Computed values

When the neutral nickel vacancy (site 2 of 2) in PtNi6Ge in P-6m2, #187 (24-atom host supercell, chemical potentials taken from the elemental phases) is calculated with PET-OMat-S (machine-learned potential), the formation energy is 1.02 eV. When the neutral oxygen vacancy (site 2 of 4) in MgZn6O7 in Imm2, #44 (28-atom host supercell, chemical potentials taken from the elemental phases) is calculated with optB88-vdW (remark: doubtful: it includes the strain energy of another functional's geometry), the formation energy is 4.86 eV. We ran HSE06 on the neutral aluminum vacancy (site 2 of 3) in Ni2AgAl3 in P3m1, #156 (24-atom host supercell, chemical potentials taken from the elemental phases) (remark: doubtful: it includes the strain energy of another functional's geometry) and found that its formation energy is 1.92 eV. We ran TPSS on neutral hydrogen in an interstitial position in AgAl7 in R-3m, #166 (silver-rich, 32 atoms/cell) (remark: doubtful: it includes the strain energy of another functional's geometry) and found that its formation energy is 0.73 eV. When the neutral sulfur self-interstitial in CdHg2S3 in I-4m2, #119 (30-atom host supercell, chemical potentials taken from the elemental phases) is calculated with PET-OMat-S (machine-learned potential), the formation energy is 1.25 eV. When a neutral Rh-on-Ce antisite in Ce4Rh12Si in Im-3m (34-atom cell, from the pure elements) is calculated with LDA (remark: doubtful: it includes the strain energy of another functional's geometry), the formation energy is 4.16 eV. When a neutral B interstitial in Sc2NO in R-3m (28-atom cell, from the pure elements) is calculated with MACE-MPA-0 (machine-learned potential), the formation energy is 4.15 eV. When neutral hydrogen in an interstitial position in elemental phosphorus in Amm2, #38 (24-atom host supercell, chemical potentials taken from the elemental phases) is calculated with LDA (remark: doubtful: it includes the strain energy of another functional's geometry), the formation energy is 0.16 eV. We ran r2SCAN on a neutral Ga-on-In antisite in InGa4BP6 in P3m1 (48-atom cell, from the pure elements) and found that its formation energy is -0.73 eV. We ran r2SCAN on the neutral fluorine vacancy (4-fold site) in BaSr2ZnF8 in P2/m, #10 (36-atom host supercell, chemical potentials taken from the elemental phases) and found that its formation energy is 5.71 eV. When neutral hydrogen in an interstitial position in strontium orthogermanate in I4/mmm, #139 (35-atom host supercell, chemical potentials taken from the elemental phases) is calculated with HSE06 (remark: doubtful: it includes the strain energy of another functional's geometry), the formation energy is 2.70 eV. We ran r2SCAN on the neutral sulfur vacancy (next to 1 Ag and 3 Ni) in Ni6AgS8 in R-3, #148 (30-atom host supercell, chemical potentials taken from the elemental phases) and found that its formation energy is 1.13 eV. When a neutral magnesium-on-zinc antisite (site 3 of 3) in MgZn5O6 in C2/m, #12 (36-atom host supercell, chemical potentials taken from the elemental phases) is calculated with TM (remark: doubtful: it includes the strain energy of another functional's geometry), the formation energy is -2.92 eV. We ran vdW-DF2 on the neutral aluminum vacancy (next to 6 Al and 6 Cu) in PtCu3Al3 in R3m, #160 (28-atom host supercell, chemical potentials taken from the elemental phases) (remark: doubtful: it includes the strain energy of another functional's geometry) and found that its formation energy is 0.50 eV. We ran PBEsol on a neutral Ru vacancy in Ti3MoRuCo in P4mm (24-atom cell, from the pure elements) and found that its formation energy is 3.12 eV. When the neutral arsenic vacancy (site 1 of 2) in RbKPb2As2 in P3m1, #156 (24-atom host supercell, chemical potentials taken from the elemental phases) is calculated with MS1, the formation energy is 1.24 eV. We ran LDA on a neutral indium-on-gallium antisite in In2Ga2SnO8 in C2/m, #12 (39-atom host supercell, chemical potentials taken from the elemental phases) (remark: doubtful: it includes the strain energy of another functional's geometry) and found that its formation energy is 0.74 eV. We ran PBEsol on the neutral manganese vacancy in CrMn2Ga in Fm-3m, #225 (32-atom host supercell, chemical potentials taken from the elemental phases) (remark: doubtful) and found that its formation energy is 0.96 eV. When a neutral Ag-on-As antisite (site 1 of 2) in Ba8AgAs5 in I-4 (28-atom cell, from the pure elements) is calculated with MACE-MPA-0 (machine-learned potential), the formation energy is 2.12 eV. We ran PBEsol on the neutral platinum vacancy (site 4 of 4) in Pt9AgCu2 in P4/mmm, #123 (48-atom host supercell, chemical potentials taken from the elemental phases) and found that its formation energy is 1.44 eV. We ran BEEF-vdW on a neutral iridium-on-platinum antisite in IrPt3 in Pm-3m, #221 (iridium-rich, 32 atoms/cell) (remark: doubtful: it includes the strain energy of another functional's geometry) and found that its formation energy is 0.14 eV. We ran r2SCAN+rVV10 on a neutral N vacancy (next to 2 Hf and 4 Zr) in HfZrCN in P4mm (48-atom cell, from the pure elements) and found that its formation energy is 3.92 eV. We ran LDA on the neutral nitrogen vacancy (site 3 of 5) in Ga2Al4N5As in Cm, #8 (24-atom host supercell, chemical potentials taken from the elemental phases) (remark: doubtful: it includes the strain energy of another functional's geometry) and found that its formation energy is 2.78 eV. We ran HSE06 on the neutral oxygen vacancy (site 4 of 4) in Eu3GaO6 in Cmc2_1, #36 (40-atom host supercell, chemical potentials taken from the elemental phases) (remark: doubtful: it includes the strain energy of another functional's geometry) and found that its formation energy is 4.96 eV. When the neutral gold vacancy in Rb4AuICl2 in P2/m, #10 (32-atom host supercell, chemical potentials taken from the elemental phases) is calculated with PBEsol, the formation energy is 0.36 eV. When a neutral phosphorus-on-bismuth antisite in Y3PBi2 in P-3m1, #164 (24-atom host supercell, chemical potentials taken from the elemental phases) is calculated with vdW-DF-cx (remark: doubtful: it includes the strain energy of another functional's geometry), the formation energy is -0.90 eV. We ran PBEsol on a neutral lattice vacancy in trigonal tellurium in P3_121, #152 (27-atom host supercell, chemical potentials taken from the elemental phases) (remark: doubtful) and found that its formation energy is 0.71 eV. When Te (P3121) is measured, the vacancy formation energy is 0.8 eV (single crystal, approximate, from quenched-in acceptor concentration attributed to vacancies, quenching). We ran HSE06 on the neutral sodium vacancy (site 2 of 2) in Na2ScCrSe4 in P2/m, #10 (32-atom host supercell, chemical potentials taken from the elemental phases) (remark: doubtful: it includes the strain energy of another functional's geometry) and found that its formation energy is 2.99 eV. We ran r2SCAN on the neutral indium vacancy (site 1 of 2) in InAlN2 in Pmn2_1, #31 (32-atom host supercell, chemical potentials taken from the elemental phases) and found that its formation energy is 5.89 eV. When a neutral zinc-on-calcium antisite in CaZnSbH in P3m1, #156 (36-atom host supercell, chemical potentials taken from the elemental phases) is calculated with LDA, the formation energy is 3.85 eV. We ran r2SCAN on a neutral As vacancy (site 2 of 3) in In8P5As3 in P3m1 (48-atom cell, from the pure elements) (remark: doubtful) and found that its formation energy is 2.71 eV. When the neutral zirconium vacancy (site 2 of 5) in HfZr12Al3 in P4/mmm, #123 (32-atom host supercell, chemical potentials taken from the elemental phases) is calculated with r2SCAN, the formation energy is 1.98 eV.